compound	space group	case	theory	result
NaCl-type HfC	-	Au(Hf) center, 1-in-16 replacement	optPBE-vdW	density of states within about 0.4 eV of the Fermi level 0.188 states/eV per atom
Hf₃ZrSe₃Te₅	P3m1	neutral v(Se) center (site 1 of 3), cell size N_atoms = 48	r²SCAN+D3(BJ)	density of states within about 0.4 eV of the Fermi level 0.248 states/eV per atom
Ru₅Co	P3̄m1	-	HSEsol	density of states within about 0.4 eV of the Fermi level 0.642 states/eV per atom; spin polarisation near the Fermi level -4.80 %; largest spin moment on one atom 2.095 μB
FeZn₂Al₆	P6̄2m	-	LDA	density of states within about 0.4 eV of the Fermi level 0.433 states/eV per atom
A15 Ta3Au	Pm-3n	Co substituting for Au, 1 in 8	r²SCAN+rVV10	density of states within about 0.4 eV of the Fermi level 1.048 states/eV per atom
As3Se4	C2/m	-	OFR2	density of states within about 0.4 eV of the Fermi level 0.195 states/eV per atom
Mg₃AgCu₂	P4/mmm	neutral Cᵢ center, cell size N_atoms = 24	r²SCAN+SOC	density of states within about 0.4 eV of the Fermi level 0.281 states/eV per atom
Sc₄Mo₄B₅C	P1	-	HSE06	density of states within about 0.4 eV of the Fermi level 0.339 states/eV per atom; energy of mixing from Sc2Mo2C3 and Sc2Mo2B3 in the C2/m structure 14.2 meV/atom